First-principles data

| Compound | Case | Method | Remark | ⁷¹Ga quadrupole coupling C_Q (eQV_zz/h) [MHz] |
|---|---|---|---|---|
| amorphous InGaZnO4 (cooled at 3 K/ps) | Ga atom (bonded to 5 O at 1.89 to 2.04 Å), defect-free, quenched sample 3 | HSE06 on r2SCAN geometries | such values missed their lab check; a learned potential made the glass; the sign means little, as η is near 1 | -8.9 |